Formula, Symmetry, System, Method, CBM depth below vacuum [eV], expt.
Mg3ZnO4(210) surface, P-43m, "outermost layer a half-occupied layer of Mg, subsurface a half-occupied layer of O, Mg (out of MgZn) and 2 O, from the bulk band edges", HSE06 hybrid DFT, 2.1, -
ZnVO3(010) surface, P-1, "outermost layer O, subsurface VO, from the bulk band edges", r2SCAN meta-GGA, 4.6, -
Lu4Zr3O12(1-32) surface, P1, "outermost layer O, subsurface Lu4Zr3O11, from the bulk band edges", HSE06 hybrid DFT, 0.7, -
Ti3Pt4Bi2Sb2(001) surface, I-42m, "outermost layer a half-occupied layer of TiBi2, subsurface 2 Pt, from the bulk band edges", r2SCAN meta-GGA, 3.6, -
K4ThMo4O16(101) surface, I41/a, "outermost layer O (out of KO), subsurface K (out of KMo), Mo (out of KMo), 2 O, O, O, K (out of KO) and 2 O, from the bulk band edges", HSE06 hybrid DFT, 2.2, -
Ge7Si9(001) surface, Pm, "outermost layer Ge2Si2, subsurface GeSi3, Ge3Si, GeSi3, Ge2Si2 and GeSi3, from the bulk band edges", HSE06 hybrid DFT, 4.2, -
SrCoF5(11-2) surface, C2/c, "outermost layer F, subsurface F, F and Sr, from the bulk band edges", r2SCAN+U, 6.0, -
cubic iron trifluoride(110) surface, Pm-3m, "outermost layer a half-occupied layer of FeF, subsurface 2 F, from the bulk band edges", HSE06 hybrid DFT, 6.2, -
CaCu3O4(111) surface, Pm-3n, "outermost layer Cu3O4, subsurface Ca, from the bulk band edges", r2SCAN meta-GGA, 5.3, -
tantalum(V) oxide(010) surface, Pmmn, "outermost layer O, subsurface TaO, from the bulk band edges", r2SCAN meta-GGA, 4.3, Ta2O5 (phase not stated): electron affinity = 3.2 eV
trigonal yttrium oxide fluoride(10-11) surface, -, "outermost layer F, subsurface Y, from the bulk band edges", HSE06 hybrid DFT, 1.6, -
K4Nb2Si8O23, P-1, "(110) surface, ending in O over K, KO, Si and O, from the bulk band edges", HSE06 hybrid DFT, 1.8, -
BiAsN, Cm, "(001) surface, ending in N over N, Bi and As, from the bulk band edges", r2SCAN+rVV10, 3.3, -
monoclinic iron orthoniobate(001) surface, P2/c, "outermost layer 2 O, subsurface FeNb, from the bulk band edges", HSE06 hybrid DFT, 4.4, -
α-boric oxide(10-10) surface, -, "outermost layer B, subsurface O (out of BO2) and O, from the bulk band edges", HSE06 hybrid DFT, 1.2, -
W3TeO12(100) surface, P1, "outermost layer 2 O, subsurface O and 2 W, from the bulk band edges", HSE06 hybrid DFT, 6.7, -
rubidium tetracyanoplatinate(II), Imma, "(100) surface plane, outermost layer a half-occupied layer of Rb, subsurface N, from the bulk band edges", r2SCAN meta-GGA, 2.2, -
SrCr2(P2O7)2(001) surface, P-1, "outermost layer a half-occupied layer of SrCr, subsurface O, from the bulk band edges", HSE06 hybrid DFT, 1.0, -
ilmenite-type TiSnO3, R-3, "(0001) surface, ending in Sn over 3 O, from the bulk band edges", HSE06 hybrid DFT, 2.9, -
CaCuF4, I4/mcm, "(101) surface, ending in F over Cu, from the bulk band edges", HSE06 hybrid DFT, 3.7, -
MgCd3Se4(110) surface, P-43m, "outermost layer MgCdSe2, subsurface Cd2Se2, from the bulk band edges", r2SCAN+rVV10, 4.6, -
SrMnSbF, P4/nmm, "(100) surface, ending in SrMnSbF over SrMnSbF, from the bulk band edges", r2SCAN meta-GGA, 2.7, -
Ca3Ga2Si3O12 garnet(110) surface, -, "outermost layer a half-occupied layer of O, subsurface Ga2O2, from the bulk band edges", HSE06 hybrid DFT, 2.4, -
RbYO2, R-3m, "(10-14) surface, ending in O over RbY, from the bulk band edges", r2SCAN meta-GGA, -0.2, -